Simulation summary

anatase TiO2 with 1 Er for Ti and 1 Ta for Ti in 16 formula units, lowest arrangement found, stress-free, space group P1, the ideal anatase cell's axes a ≤ b | PBEsol on r2SCAN+rVV10 geometries (remark: not checked against measurements) | average titanium Born charge along a: 6.35 e | mean Born charge of titanium in the b direction: 6.35 e | average c-axis Born charge of titanium: 5.58 e | average tantalum Born charge along a: 7.62 e | mean Born charge of tantalum in the b direction: 8.20 e | average c-axis Born charge of tantalum: 6.57 e
Ruddlesden-Popper Sr5Ti4O13 with 1 K_Sr + 1 Ta_Ti in a supercell of 2 formula units, lowest arrangement found, stress-free, space group C2, the ideal Ruddlesden-Popper cell's axes a ≤ b | PBEsol on r2SCAN+rVV10 geometries (remark: not checked against measurements) | average titanium Born charge along a: 6.97 e | mean Born charge of titanium in the b direction: 6.96 e | average c-axis Born charge of titanium: 5.77 e | average tantalum Born charge along a: 7.88 e | mean Born charge of tantalum in the b direction: 7.91 e | average c-axis Born charge of tantalum: 6.77 e